ωB97M-V//ωB97X-D3(BJ) predicts that the dipolar dissociation (DD) channel e⁻ + MgCl(OH) → Cl⁻ + [Mg(OH)]⁺ + e⁻ (gas phase) (remark: not checked against measurements) has a thermodynamic threshold (T = 0 K) of 8.62 eV.
B2GP-PLYP-D3(BJ)//ωB97X-D3(BJ) predicts that the gas-phase dissociative ionization e⁻ + Al(NEt2)2 → Al(NEt2)⁺ + NEt2 + 2 e⁻ (remark: not checked against measurements) has a thermodynamic threshold (T = 0 K) of 9.55 eV.
HSE06 hybrid DFT predicts that an interstitial O2 molecule in amorphous In-Ga-Zn oxide (In:Ga:Zn = 3:1:2) (at a site beside a void where it rests at charge 0 as a triplet O2 molecule, with O bonded to no metal, and O bonded to no metal) (remark: a learned potential made the glass; not checked against measurements, and a related check on crystals missed; one site in one model; includes a lasting rearrangement of the glass) has an effective U of the defect of -0.64 eV.
optB88-vdW on rev-vdW-DF2 geometries predicts that an ordered monolayer of the phosphonic acid C7H9O3P (R-PO(OH)2 → RPO3H* + H*, R = benzyl, H* on a surface anion) on bare Cu2O(111) (remark: not checked against measurements; a non-stoichiometric surface may be more stable; a small difference, which magnifies errors; at one density or more, not every molecule is bonded to the surface; at one density or more, protons moved, so the layer isn't quite the equation's product; at one density or more, includes a rearrangement of the surface) has an incremental reaction energy per added molecule (3.23 → 4.84 nm⁻², negative if exothermic) of -1.8 eV.